molybdenum diphosphide [C2/m], pressure: 12 GPa
functional: HSE06
volume: 13.5 Å³/atom

Al4As3Sb [Pmm2], (001) in-plane biaxial strain of +0.5%
functional: r2SCAN
volume: 24.5 Å³/atom